Ta4CoSi(101) surface (P4/mcc, No. 124), film thickness 5.8 Å; r2SCAN; avg. NN distance rNN: 2.513 angstrom; slab thickness d between the centres of the outermost atoms: 4.247 angstrom; minimum interatomic distance: 2.381 angstrom
La4Zn3Ga(11-20) surface (R-3m, No. 166), film thickness 10.4 Å; r2SCAN; avg. NN distance rNN: 3.154 angstrom; slab thickness d between the centres of the outermost atoms: 8.114 angstrom; minimum interatomic distance: 3.082 angstrom
PtAu5Cu6 (Immm), (001) surface, 17.7 Å film; r2SCAN; avg. NN distance rNN: 2.653 angstrom; slab thickness d between the centres of the outermost atoms: 15.99 angstrom; minimum interatomic distance: 2.596 angstrom
MgPd3P(010) surface (P21/m, No. 11), film thickness 7.8 Å; r2SCAN; avg. NN distance rNN: 2.377 angstrom; slab thickness d between the centres of the outermost atoms: 6.218 angstrom; minimum interatomic distance: 2.278 angstrom
IrRh2NiAl4 (R-3m), (10-10) surface, 3.6 Å film; r2SCAN; avg. NN distance rNN: 2.422 angstrom; slab thickness d between the centres of the outermost atoms: 2.517 angstrom; minimum interatomic distance: 2.330 angstrom
Ni2CuAl4(11-20) surface (R-3m, No. 166), film thickness 10.1 Å; r2SCAN; avg. NN distance rNN: 2.417 angstrom; slab thickness d between the centres of the outermost atoms: 8.278 angstrom; minimum interatomic distance: 2.341 angstrom
Ti2MoPd(110) surface (Fm-3m, No. 225), film thickness 8.8 Å; r2SCAN; avg. NN distance rNN: 2.625 angstrom; slab thickness d between the centres of the outermost atoms: 6.529 angstrom; minimum interatomic distance: 2.593 angstrom
Cr2Rh2C, slab model of the (10-11) surface, roughly 9 angstroms thick, using the ordered phase's crystallographic axes, outermost chromium atoms replaced by molybdenum; PBEsol; avg. NN distance rNN: 2.181 angstrom; thickness between the outermost atoms: 8.786 angstrom; first-neighbor distance from a substitutional site to the film's host atoms: 2.034 angstrom
Zr4RuRh(110) surface (P4/mmm, No. 123), film thickness 9.3 Å; r2SCAN; avg. NN distance rNN: 2.700 angstrom; slab thickness d between the centres of the outermost atoms: 6.899 angstrom; minimum interatomic distance: 2.677 angstrom
cadmium polonide(110) surface (F-43m, No. 216), film thickness 7.1 Å; r2SCAN; avg. NN distance rNN: 2.882 angstrom; slab thickness d between the centres of the outermost atoms: 5.176 angstrom; minimum interatomic distance: 2.874 angstrom
Ti2MnTe6 (C2/m, No. 12), two-dimensional structure, number of layers: 1; r2SCAN+rVV10; avg. NN distance rNN: 2.729 angstrom; thickness between the outermost atoms: 3.490 angstrom; unit-cell edge length a: 3.784 angstrom; unit cell dimension b: 19.57 angstrom
NiBiTe (P3m1), (11-20) surface, 8.0 Å film; r2SCAN; avg. NN distance rNN: 2.507 angstrom; slab thickness d between the centres of the outermost atoms: 6.348 angstrom; minimum interatomic distance: 2.428 angstrom